- In3Ga2AlSb6 in P2, neutral In-site vacancy (site 1 of 2), 24-atom simulation cell: hybrid DFT (HSE06) calculated largest energy gap near the Fermi level 0.317 eV, calculated energy of the lowest unoccupied state relative to the highest occupied state 0.000 eV
- ThMn12-type Be12Ti, Mg at the Ti position, 1-in-4 replacement: DFT (PBEsol) near-Fermi-level density of states (DOS, window half-width ≈ 0.4 eV) 0.191 states/eV per atom
- TaNiAl2 in P4/mmm, (110) surface, 8.0 Å film: DFT (r2SCAN) near-Fermi-level density of states (DOS, window half-width ≈ 0.2 eV) 0.461 states/eV per atom
- Sr2CaAu in Pnma: DFT (PBEsol) incompressibility 23 GPa
- Y6ScGaN8 in P2/m, neutral N-site vacancy (site 1 of 4), 32-atom simulation cell: DFT (r2SCAN) average displacement of first-nearest-neighbor atoms away from the defect site 0.016 Å, largest displacement magnitude among host-lattice atoms 0.574 Å
- Ta8RuAlC6 in P-6m2, Sc at the Ta position (site 2 of 4), 12.5% Sc doping: DFT (r2SCAN) near-Fermi-level density of states (DOS, window half-width ≈ 0.4 eV) 0.356 states/eV per atom
- Sn5Ge5Si2 in P3m1, Sb at the Ge position (site 1 of 5), 1-in-15 replacement: TM (remark: doubtful: it includes the strain energy of another functional's geometry) substitution energy 0.53 eV
- Hf6FeCo2N6 in Fmmm: MS1 calculated band gap 0.00 eV
- Ta4In in I4/m: hybrid DFT (HSE06) near-Fermi-level density of states (DOS, window half-width ≈ 0.2 eV) 0.358 states/eV per atom
- YNiSn in P31m, neutral Sn on the Ni site (next to 6 Sn and 3 Y), 27-atom simulation cell: DFT (r2SCAN) average displacement of first-nearest-neighbor atoms away from the defect site 0.146 Å, largest displacement magnitude among host-lattice atoms 0.234 Å
- Cs2BaSn2S4 in C2/m: DFT (PBEsol) polycrystalline shear wave velocity 1.431 km/s, elastic-constant Debye temperature T_D 149.8 K
- BiSbSe3 in Pmn21, sheet, 1 layer: PET-OMat-S+D3(BJ) (machine-learned potential) formation enthalpy -0.19 eV/atom